DFT results

[r2SCAN] Ho3Ag3Ga8 in Immm: (ρλ)_max (worst transport axis) = 48.5 ×10⁻¹⁶ Ω m²